Simulation summary

Q: What does DFT (r2SCAN) give for hexagonal Cu<sub>10</sub>Sb<sub>3</sub> (P6<sub>3</sub>/m)?
A: The net magnetization is 0.0 μ_B/atom.

Task: estimate the DFT (r2SCAN) result for the (1 1 0) facet of tetragonal UMn<sub>4</sub>Al<sub>8</sub> (I4/mmm) (remark: on (110), next to Al).
Answer: energy barrier for NH<sub>3</sub> dissociation from the molecularly adsorbed state (r²SCAN) 1.01 eV, r2SCAN activation energy for NH<sub>3</sub> dissociation from the gas phase 0.24 eV, NH<sub>3</sub> dissociated-state energy with the fragments next to each other (r2SCAN meta-GGA) -1.36 eV and E<sub>TS</sub> for NH<sub>3</sub> dissociation in r2SCAN 0.237 eV

Q: What does DFT (r2SCAN) give for monoclinic CuTiO<sub>3</sub> (copper(II) titanate) (P2<sub>1</sub>/c)?
A: The average volume per atom is 11 Å3/atom.

Task: estimate the DFT (r2SCAN) result for FeCoNi3 (Cm).
Answer: average volume per atom 11 Å3/atom

Measurements on GaAs (F-43m) find a shear modulus of 47 GPa (polycrystal, 298 K) and a Young's modulus of 119 GPa (single crystal).
Task: estimate the DFT (r2SCAN) result for zinc-blende GaAs (F-43m).
Answer: shear modulus of elasticity 47.7 GPa and elastic modulus 117 GPa

Q: What does DFT (r2SCAN) give for a dilute Ca solute in TaVB3 (Cmcm)?
A: The solution enthalpy ΔH<sub>sol</sub> of calcium is 0.72 eV, the solution energy of Ca at the solubility limit is 1.31 eV and the volume change per Ca solute atom is 4.5 Å³.

Q: What does hybrid DFT (HSE06) give for tetragonal Zn<sub>2</sub>SiSe<sub>4</sub> (I-42m)?
A: The calculated band gap E<sub>g</sub> is 3.2 eV.

Task: estimate the DFT (r2SCAN) result for rhombohedral Fe<sub>3</sub>Ga<sub>2</sub> (R-3m).
Answer: net magnetization 1.3 μ_B/atom